Calculated properties

| Compound | Space group | System | Theory | Remark | Result |
|---|---|---|---|---|---|
| TiN(111) with θ(O) = 1 at the next N sites and θ(H) = 1/3 on top of the O | - | reaction O-H* + Ru(chd)(CO)3 → O-Ru(CO)3(chd·H)* (Ru(chd)(CO)3 = tricarbonyl(1,3-cyclohexadiene)ruthenium), supercell area of 0.93 nm² | RPBE//r2SCAN+rVV10 | not checked against measurements | adsorbed-product state energy with respect to the isolated reactants 1.29 eV |
| reaction AlH2(Me-amd)* → AlH(Me-amd)* + H* on Al-terminated RuAl(100) | - | Me-amd: N,N'-dimethylacetamidinate | RPBE//rev-vdW-DF2 | this method puts whole depositions too far uphill | reaction energy with each species adsorbed separately 0.65 eV |
| lone Ru adatom on the Cr-alloyed Cu(100) surface, with Cr in 25% of top-layer sites | - | - | r2SCAN+rVV10 | this method missed its lab check on metal adatoms; functionals disagree on its spin; the added element's arrangement is assumed | atomic adsorption energy with respect to the isolated atom (negative means binding) -4.396 eV |
| first intermediate in the aqueous cleavage of the Si-Si bond of SiH(OSiH3)(SiH3)-SiH3 (a cluster model of silicon's native oxide) by water | - | 3 further explicit waters, in pure water, associative path; at this point: adduct | B3LYP-D4/C-PCM | - | silicon–silicon separation along the bond to the leaving group 2.348 Å |
| zinc-blende indium monophosphide | - | point defect O_i, q = 0 | r2SCAN meta-GGA | such values missed their lab check, which had only other elements; one k-point can split like atoms by about 0.3 eV | defect-induced change in the 2p binding energy of one phosphorus atom 1.6 Å from the center of the defect (initial-state model, relative to the perfect crystal) 0.76 eV; defect-induced change in the 3d binding energy of one indium atom 2.1 Å from the center of the defect (initial-state model, relative to the perfect crystal) -0.19 eV; defect-induced change in the 3d binding energy of one indium atom 2.9 Å from the center of the defect (initial-state model, relative to the perfect crystal) -0.23 eV; defect-induced change in the 2p binding energy of one phosphorus atom 3.3 Å from the center of the defect (initial-state model, relative to the perfect crystal) -0.06 eV; defect-induced change in the 2p binding energy of one phosphorus atom 3.4 Å from the center of the defect (initial-state model, relative to the perfect crystal) -0.05 eV; defect-induced change in the 3d binding energy of one indium atom 3.4 Å from the center of the defect (initial-state model, relative to the perfect crystal) -0.20 eV |
| the reaction AlH2(iPr-amd)* → AlH(iPr-amd)* + H* on Al-terminated θ-CuAl2(001) | - | iPr-amd: N,N'-diisopropylacetamidinate | harmonic transition-state theory on optB88-vdW//rev-vdW-DF2 | the same calculation in rev-vdW-DF2 missed its lab check on barriers | log10 of the forward rate constant in s⁻¹ at 200 °C 9.4; log10 of the forward rate constant in s⁻¹ at 300 °C 10.5; log10 of the forward rate constant in s⁻¹ at 400 °C 11.3; 300 °C reverse rate constant per site at unit coverages, log10(k/s⁻¹) 10.6; log10 of the reactive sticking coefficient at 300 °C 0.0 |
| otherwise Cl-covered Si(001) with a (2×1) reconstruction | - | reaction SiH2Cl2(g) → SiHCl2* + H* (dissociative adsorption) at the two atoms of one dimer (bare Si and bare Si), surface supercell of 2.36 nm² | HSE06-D3(BJ)//r2SCAN+rVV10 with a CCSD(T) cluster correction | r2SCAN+rVV10 missed its lab check on barriers | energy barrier measured from the adsorbed state 0.52 eV; saddle-point energy relative to the separated reactants -0.15 eV; reverse barrier height E_b,rev 2.17 eV; ΔE‡_overall, largest rise from any state to a subsequent one 0.52 eV |
| α-quartz silicon(IV) oxide | - | Ge_Si–V_O pair, charge +2, atom: O with 1 Si at 1.68 Å and 1 Ge at 1.69 Å, 1.7 Å from the defect | HSE06 ΔSCF on r2SCAN geometries | such values missed their lab check; an unsure alignment | O 1s core-electron binding energy shift (ΔCEBE) relative to the pristine lattice 2.52 eV |
| gaseous MnI(CO)2⁺ | - | cation of: dicarbonyliodomanganese | ωB97M-V//ωB97X-D3(BJ) | - | ground-state multiplicity 6 |
| gas-phase dissociation Zr(NMe2)(OH) → Zr(NMe2) + OH | - | - | PBE0-D3(BJ)//ωB97X-D3(BJ) | not checked against measurements; a ground state's spin is unsure | BDE(0 K) 5.45 eV |
| In-Zn-O in the amorphous phase (In:Zn at. ratio 1:5) | - | Zn atom (bonded to 4 O; 3.92 Å from the defect) at an O vacancy holding two H (charge +2; as one H on metal and a hydroxyl; the missing O was bonded to 3 In; nearest metals In at 2.1 Å, In at 2.2 Å, In at 2.9 Å, Zn at 3.5 Å and In at 3.6 Å) | LAK on r2SCAN geometries | such values missed their lab check; a learned potential made the glass | C_Q (e²qQ/h) of ⁶⁷Zn 25.4 MHz |
| MoBr2* → MoBr* + Br* on the Si-terminated tetragonal MoSi2(112) surface | - | - | RPBE//rev-vdW-DF2 | - | activation energy from the adsorbed reactant 0.52 eV |
| WO2Cl2 + CH3OH → WO(CH3O)(OH)Cl2 (addition, gas phase) | - | - | PBE0-D3(BJ)//ωB97X-D3(BJ) | not checked against measurements | Δ_rH(298 K) -69.9 kJ mol⁻¹ |
| two-atom system of uncharged H and Xe in free space | - | lowest of the calculated electronic states | scalar-relativistic r2SCAN | - | E_HOMO at R = 0.6 Å -2.29 eV; E_HOMO at R = 0.7 Å -2.29 eV; E_HOMO at R = 0.8 Å -2.26 eV; E_HOMO at R = 0.9 Å -2.22 eV; E_HOMO at R = 1 Å -2.15 eV; E_HOMO at R = 1.1 Å -1.89 eV |
| (110)-oriented ZnF2 surface | - | reaction Zn(NH3)* + 2 F* → Zn vacancy + ZnF2(NH3)(g) at a top Zn atom (originally bonded to 5 F), cell area 1.65 nm² | HSE06-D3(BJ)//r2SCAN+rVV10 | not checked against measurements | desorption energy (E_des) of the etch product 4.18 eV |
| SiCl2F2 adsorbed on the Si-terminated TaSi2(10-12) surface | - | - | rev-vdW-DF2 | this method missed its lab check | adsorption energy (negative values indicate binding) -0.33 eV; formation energy (gas-phase reference states: HF, SiH4, HCl, H2) -4.46 eV |
| hexagonal LaNi4B | P6/mmm | after r2SCAN structural relaxation | r2SCAN + Boltzmann transport with a constant mean free path | not checked against measurements | three-axis average of the transverse orbital MR at a field-mean free path product of 100 T nm 2.2 %; three-axis average of the transverse orbital MR at a field-mean free path product of 1000 T nm 52 %; longitudinal orbital magnetoresistance Δρ/ρ at Bℓ = 100 T nm, averaged over three axes 1.3 %; longitudinal orbital magnetoresistance Δρ/ρ at Bℓ = 1000 T nm, averaged over three axes 31 % |
| tBuOH adsorbed on Ru(0001), with a quarter layer of O in hcp hollows (2×2) | - | associative (non-dissociative) adsorption at 0.99 nm⁻² | r2SCAN+rVV10 | not checked against measurements | E_ads (negative for stable adsorption) -1.31 eV |
| the aqueous cleavage of the Si-O bond of Si(CH3)2(OH)-OSi(OH)3 (a cluster model of a low-k organosilicate) by H3PO4 | - | 3 further explicit waters, etchant at 1 mol/L, direct path with no adduct | ωB97M-V/SMD//B3LYP-D4 | this method missed its lab check | G(TS) − G(separated reactants) at 25 °C for forming Si-O, breaking Si-O and transferring 2 H 94.6 kJ mol⁻¹; Gibbs free energy of the product complex relative to the separated reactants at 25 °C 18.3 kJ mol⁻¹ |
| iodine atom replacing selenium in a free-standing 2H-WSe2 monolayer | - | - | HSE06 hybrid DFT | the spin is unsure; such sites, shapes and spins missed their lab check | overall spin moment when the charge is -1 2 μB |
| clean Mo(110) | - | MoO2Br2 adsorbed on a full inhibitor layer of (dimethylamino)trimethylsilane (bound by SiMe3(NMe2) → SiC5H14N* + ½ H2; 2.0 per nm²), supercell area of 1.54 nm² | r2SCAN+rVV10 | not checked against measurements; the inhibitors move aside, over an unknown barrier | non-dissociative adsorption energy (negative if bound) -4.95 eV |
| Al atom dissolved interstitially in amorphous CaMgSi2O6 | - | total cell charge 0, mean over cells of the lowest-energy site | r2SCAN+rVV10 on r2SCAN geometries | not checked against measurements; a learned potential made the glass; charge or spin leaves the guest in some cells | dissolution energy relative to bulk Al 0.47 eV; solution energy relative to an isolated Al atom -3.27 eV |
| bare NiAl(110) | - | Mo atom (bonded to 2 O and 2 Cl, and to Ni of the surface) of intact adsorbed MoO2Cl2, coverage 1.08 per nm² | r2SCAN ΔSCF on r2SCAN+rVV10 geometries | not checked against measurements; less sure for a transition metal in a compound | vacuum-referenced Mo 3d5/2 binding-energy shift (work function of the adsorbate-free surface added) vs. gas-phase MoO2Cl2 (Mo bonded to 2 O and 2 Cl) -5.53 eV; Mo 3d5/2 initial-state CLS (vs. Mo bonded to 2 O and 2 Cl in gas-phase MoO2Cl2, adsorbate-free surface work function added) -1.37 eV; final-state (screening) part of the Mo 3d5/2 shift (relative to Mo bonded to 2 O and 2 Cl in gaseous MoO2Cl2, after adding the adsorbate-free surface's work function) -4.16 eV |
| a bilayer of H-WSTe (S-W-Te from the bottom) on MoSe2 midway between AbA BaB and AbA CbC stacking | - | sites lettered from the bottom, anions in capitals, strained to a common lattice | optB86b-vdW | not checked against measurements | potential step ΔV (upper minus lower vacuum) 1368.8 mV |
| an O vacancy in amorphous In-Ga-Zn oxide (In:Ga:Zn = 1:3:2) | - | 168-atom sample no. 7, Fermi level at the conduction band minimum, against ½O2 | HSE06 hybrid DFT | a learned potential made the glass; not checked against measurements | min. E_f over sites (charge state +2) 3.31 eV; min. E_f over sites (charge state 0) 2.32 eV |
| gas-phase dissociation SiH2(OMe)⁻ → SiH(OMe)⁻ + H | - | - | ωB97M-V//ωB97X-D3(BJ) | not checked against measurements | D(0 K) 3.28 eV |
| a-Si:H (10% H, H12Si108 cell) | - | reaction Si-H + H2O → Si-OH + H2 of one molecule with one Si-H bond, at one 1.5 Å bond picked for a low product, with the attacked Si bonded to 1 H and 3 Si, and the leaving H to 1 Si | transition-state theory on r2SCAN+rVV10 | not checked against measurements; a learned potential made the glass; may be several orders of magnitude too high; no tunnelling or back reaction | log10 of the rate constant in s⁻¹ from the pre-reaction complex at 25 °C -10.1 |
| alpha-Al2O3 | R-3c | Ga on Al's site next to interstitial H, charge +1, C1 symmetry | r2SCAN meta-GGA | - | hydrogen–oxygen bond distance in the defect center 0.994 Å; H...O separation between the hydrogen of the defect and the closest acceptor it points towards 1.726 Å; total spin moment m_spin 0 μB |
| D022 niobium trialuminide | - | after r2SCAN structural relaxation | PBEsol + Boltzmann transport with a constant mean free path | not checked against measurements | three-axis average of the transverse orbital MR at a field-mean free path product of 100 T nm 2.2 %; three-axis average of the transverse orbital MR at a field-mean free path product of 1000 T nm 71 %; longitudinal orbital magnetoresistance Δρ/ρ at Bℓ = 100 T nm, averaged over three axes 0.40 %; longitudinal orbital magnetoresistance Δρ/ρ at Bℓ = 1000 T nm, averaged over three axes 5.8 % |
| freestanding (100)-oriented tetragonal HfO2 (P42/nmc) thin film with a thickness of 8 cation layers | - | indexed in a 3.6 × 3.6 × 5.2 Å basis, double-sided replacement of oxygen with NH, 1 per side per 37 Å² cell | r2SCAN+rVV10 | not checked against measurements; the film left that phase as it relaxed, and what it became depends on the search | ⟨d_bond⟩ in cation layer 1 from the surface (both faces averaged) 2.110 Å; ⟨d_bond⟩ in cation layer 2 from the surface (both faces averaged) 2.133 Å; ⟨d_bond⟩ in cation layer 3 from the surface (both faces averaged) 2.108 Å; ⟨d_bond⟩ in cation layer 4 from the surface (both faces averaged) 2.116 Å |
| amorphous In-Ga-Zn oxide (In:Ga:Zn = 2:2:1) | - | O atom (bonded to 2 In and 1 Ga; 3.76 Å from the defect) at interstitial H (charge -1; as H on metal; nearest metals In at 1.7 Å, Ga at 2.5 Å, Ga at 2.6 Å, Ga at 3.3 Å and Ga at 3.3 Å) | LAK on r2SCAN geometries | such values missed their lab check; a learned potential made the glass; the structure isn't a minimum in HSE06; usually not the lowest form at this charge | oxygen-17 quadrupolar coupling C_Q 4.14 MHz |
| cubic Mo3Al | Pm-3n | (110) slab, outer planes as cut: Mo2/Mo2/Al2/Mo2 at depths of 0.0/0.9/1.8/2.6 Å | r2SCAN+rVV10//rev-vdW-DF2 | not checked against measurements | γ_surf (at mid-range chemical potentials) 3.97 J m-2 |